Simulation summary

r2SCAN+U gives trigonal Co$_2$PaO$_6$ (space group P-31m) an electron mass (in the ab plane) of 8.6 m_e and an electron mass (along c) of 40 m_e.
DFT (r2SCAN) predicts that BiCuOTe (space group P4/nmm) has a hydrostatic bulk modulus of 75.0 GPa.
DFT (r2SCAN) gives tetragonal GdCoIn$_5$ (space group P4/mmm) a resistivity times mean free path along worst axis of 29.8 ×10⁻¹⁶ Ω m².
DFT (r2SCAN) gives SrCoIn4 (space group Pmma) a mean Bader basin volume (Sr) of 20.3 Å³, a mean Bader basin volume (Co) of 16.9 Å³ and a mean Bader basin volume (In) of 26.0 Å³.
r2SCAN + spin-orbit coupling predicts that monoclinic YSi$_4$B$_{18}$C (space group C2/m) has a valence spin splitting of 0.00 meV, a valence spin splitting coefficient α of 0.00 eV Å, a conduction spin splitting of 0.00 meV and a conduction spin splitting coefficient α of 0.00 eV Å.
DFT (r2SCAN) predicts that CaAu2Zn2 (space group P4/nmm) has a density of 9.38 g/cm³.
DFT (r2SCAN) gives InGa3Al (space group C2/m) an electrons per atom (filled shells, Ga 4p) of 2.0, a band centre from the Fermi level (filled shells, Ga 4p) of -3.89 eV, an electrons per atom (filled shells, Al 3p) of 2.0 and a band centre from the Fermi level (filled shells, Al 3p) of -4.20 eV.
r2SCAN+rVV10 predicts that vacancy-ordered double perovskite Rb2TeBr6 (space group Fm-3m) has a mean Bader basin volume (Rb) of 29.9 Å³, a mean Bader basin volume (Te) of 19.1 Å³ and a mean Bader basin volume (Br) of 37.9 Å³.
DFT (r2SCAN) predicts that hexagonal ScNb$_3$Se$_6$ (space group P6$_3$/mcm) has an electron mass (in the ab plane) of 0.65 m_e and an electron mass (along c) of 0.41 m_e.
r2SCAN+U+rVV10 predicts that trigonal KInVCl$_6$ (space group P-31c) has an electron mass (in the ab plane) of 1.1 m_e and an electron mass (along c) of 1.8 m_e.
r2SCAN+rVV10 gives triclinic Cs$_2$SiOS$_2$ (space group P-1) a hole mass (at 23° from the normal to the bc plane) of 5.5 m_e, a hole mass (at 10° from [011]) of 9.2 m_e and a hole mass (at 22° from [11−1]) of 30 m_e.
DFT (r2SCAN) gives YCuAuSi2 (space group I-4m2) an interband ε2 (3 eV) of 16 and an interband ε2 (5 eV) of 9.0.